Calculated properties

| Crystal | System | Method | Remark | Result |
|---|---|---|---|---|
| single gas-phase pair of neutral Cl and Pb atoms | energy: CM frame, scattering: classical, potential: repulsive part, state: lowest found | scalar-relativistic LDA | not checked against measurements | momentum-transfer cross section (at 100 eV) 4.61 Å²; momentum-transfer cross section (at 300 eV) 2.82 Å²; momentum-transfer cross section (at 1000 eV) 1.52 Å²; momentum-transfer cross section (at 3000 eV) 0.775 Å² |
| SiMe3(OEt) adsorbed on hydroxylated anatase TiO2(001), with 4.7 terminal OH per nm² | non-dissociative adsorption, θ = 0.78 nm⁻² | rev-vdW-DF2//r2SCAN+rVV10 | not checked against measurements; the real surface's reconstruction is left out | adsorption energy (negative if bound) -0.84 eV |
| β-Si3N4(0001) with 6.0 NH2 and 6.0 NH per nm² | band of the bend of NH bonded to two Si (mixed with the wag of NH2 bonded to Si; the lower in wavenumber of 2 such; 9 modes per cell), 1.5 nm² cell | r2SCAN+rVV10 | not checked against measurements | infrared intensity (per cell, field normal to the surface) 0.7 km/mol |
| wurtzite AlN with Zn on 25% of the cation sites and Ge on 25% of the cation sites | stress-free, one quasi-random Al24Zn12Ge12N48 cell | r2SCAN+rVV10 | - | longitudinal sound speed along c at open circuit 9.08 km/s |